Calculated properties

An O atom (bonded to 1 In, 1 Ga and 1 Zn at 1.86 to 2.21 Å) in am-InGaZnO₄ (defect-free, melt-quenched sample 4) was studied in r²SCAN (remark: such values missed their lab check; a learned potential made the glass), where its NQCC C_Q for ¹⁷O equals -3.00 MHz and its electric field gradient asymmetry parameter equals 0.57.